Simulation summary

solid C3H6AsN (SMILES C[As](C)C#N) (molecular crystal, space group P-1, 2 formula units per primitive cell) was studied in PBE0-D4//rev-vdW-DF2 (remark: the same calculation in rev-vdW-DF2 missed its lab check on differences between like compounds), where its static sublimation energy (no vibrations) equals 73.1 kJ/mol, its sublimation enthalpy at 298 K equals 67.9 kJ/mol and its D4 dispersion part of the static sublimation energy equals 54.8 kJ/mol.
Within rev-vdW-DF2, solid Ga2(C8H5F3NO)2(OtBu)4 (C8H5F3NO has SMILES [O-]C(=Cc1ccccn1)C(F)(F)F) (molecular crystal, space group P21/c, 4 formula units per primitive cell, hypothetical packing copied from the Al analogue) (remark: this method missed its lab check on differences between like compounds; this functional's sublimation energies depend on the pseudopotentials) is found to have a static sublimation energy (no vibrations) of 166.6 kJ/mol, a sublimation enthalpy at 298 K (estimated as the static energy minus 2RT) of 161.6 kJ/mol, an energy to separate the crystal into unrelaxed molecules of 174.9 kJ/mol and an energy change of a free molecule on relaxing from its shape in the crystal of -8.3 kJ/mol.
Within r2SCAN-D4//rev-vdW-DF2, solid Os(C20H28) (C20H28 has SMILES CC(C)(C)C([c-]1cccc1)C([c-]1cccc1)C(C)(C)C) (molecular crystal, space group Pbca, 8 formula units per primitive cell, hypothetical packing copied from the Ru analogue) (remark: the same calculation in rev-vdW-DF2 missed its lab check on differences between like compounds) is found to have a static sublimation energy (no vibrations) of 116.1 kJ/mol, a sublimation enthalpy at 298 K (estimated as the static energy minus 2RT) of 111.1 kJ/mol and a D4 dispersion part of the static sublimation energy of 77.5 kJ/mol.
solid Co(C10H16BN4)2 (C10H16BN4 has SMILES Cc1cc(C)n([BH2-]n2nc(C)cc2C)n1) (molecular crystal, space group P21/c, 4 formula units per primitive cell) was studied in r2SCAN-D4//rev-vdW-DF2 (remark: the same calculation in rev-vdW-DF2 missed its lab check on differences between like compounds), where its static sublimation energy (no vibrations) equals 159.3 kJ/mol, its sublimation enthalpy at 298 K (estimated as the static energy minus 2RT) equals 154.4 kJ/mol and its D4 dispersion part of the static sublimation energy equals 104.6 kJ/mol.
the sublimation Ti2(C7H17N2O)4O2(s) → Ti2(C7H17N2O)4O2(g) (C7H17N2O has SMILES CN(C)CC([O-])CN(C)C) (molecular crystal, space group C2/c, 2 formula units per primitive cell, an ordered model of a disordered crystal) was studied in PBE0-D4//rev-vdW-DF2 (remark: the same calculation in rev-vdW-DF2 missed its lab check on differences between like compounds), where its static sublimation energy (no vibrations) equals 156.9 kJ/mol, its sublimation enthalpy at 298 K (estimated as the static energy minus 2RT) equals 152.0 kJ/mol and its D4 dispersion part of the static sublimation energy equals 177.4 kJ/mol.
Within r2SCAN+rVV10//rev-vdW-DF2, solid Y(hmds)(C5Me5)2 (molecular crystal, space group P-3, 6 formula units per primitive cell, hypothetical packing copied from the La analogue) (remark: the same calculation in rev-vdW-DF2 missed its lab check on differences between like compounds) is found to have a static sublimation energy (no vibrations) of 151.3 kJ/mol and a sublimation enthalpy at 298 K (estimated as the static energy minus 2RT) of 146.3 kJ/mol.
solid Pd(C11H11N2)(acac) (C11H11N2 has SMILES Cc1cc(C)c(-c2ccccn2)[n-]1) (molecular crystal, space group P21/c, 8 formula units per primitive cell) was studied in PBE0-D4//rev-vdW-DF2 (remark: the same calculation in rev-vdW-DF2 missed its lab check on differences between like compounds), where its static sublimation energy (no vibrations) equals 140.8 kJ/mol, its sublimation enthalpy at 298 K (estimated as the static energy minus 2RT) equals 135.9 kJ/mol and its D4 dispersion part of the static sublimation energy equals 148.0 kJ/mol.
the sublimation 1/2 Ga2(C5H12N3)2(NMe2)4(s) → GaC9H24N5(g) (C5H12N3 has SMILES CN(C)C(=[N-])N(C)C) (molecular crystal, space group P-1, 2 formula units per primitive cell, hypothetical packing copied from the Al analogue, an ordered model of a disordered crystal) was studied in r2SCAN+rVV10//rev-vdW-DF2 (remark: the same calculation in rev-vdW-DF2 missed its lab check on differences between like compounds), where its static sublimation energy (no vibrations) equals 199.0 kJ/mol and its sublimation enthalpy at 298 K (estimated as the static energy minus 2RT) equals 194.0 kJ/mol.
the sublimation 1/2 In2(C12H27O4Si)2(Me)4(s) → InC14H33O4Si(g) (C12H27O4Si has SMILES CC(C)(C)O[Si]([O-])(OC(C)(C)C)OC(C)(C)C) (molecular crystal, space group Pnn2, 2 formula units per primitive cell, hypothetical packing copied from the Al analogue) was studied in PBE0-D4//rev-vdW-DF2 (remark: the same calculation in rev-vdW-DF2 missed its lab check on differences between like compounds; the real compound may be bridged, and far less volatile), where its static sublimation energy (no vibrations) equals 155.6 kJ/mol and its sublimation enthalpy at 298 K (estimated as the static energy minus 2RT) equals 150.6 kJ/mol.
solid Al(C9H15N2)2(Me) (C9H15N2 has SMILES CC(C)(C)NCc1ccc[n-]1) (molecular crystal, space group P21/c, 8 formula units per primitive cell) was studied in r2SCAN+rVV10//rev-vdW-DF2 (remark: the same calculation in rev-vdW-DF2 missed its lab check on differences between like compounds), where its static sublimation energy (no vibrations) equals 140.5 kJ/mol and its sublimation enthalpy at 298 K (estimated as the static energy minus 2RT) equals 135.6 kJ/mol.
Within r2SCAN+rVV10//rev-vdW-DF2, the sublimation 1/3 Au3(C5HF6N2)3(s) → AuC5F6HN2(g) (C5HF6N2 has SMILES FC(F)(F)c1cc(C(F)(F)F)[n-]n1) (molecular crystal, space group P-1, 2 formula units per primitive cell) (remark: the same calculation in rev-vdW-DF2 missed its lab check on differences between like compounds) is found to have a static sublimation energy (no vibrations) of 343.9 kJ/mol and a sublimation enthalpy at 298 K (estimated as the static energy minus 2RT) of 338.9 kJ/mol.
the crystal of Cr(C₄H₆)(CO)₄ (C₄H₆, SMILES C=CC=C) (molecular crystal, space group P-1, 2 formula units per primitive cell) was studied in rev-vdW-DF2 (remark: this method missed its lab check on differences between like compounds; this functional's sublimation energies depend on the pseudopotentials), where its static sublimation energy (no vibrations) equals 85.6 kJ/mol, its sublimation enthalpy at 298 K equals 80.0 kJ/mol, its energy to separate the crystal into unrelaxed molecules equals 87.6 kJ/mol and its energy change of a free molecule on relaxing from its shape in the crystal equals -2.0 kJ/mol.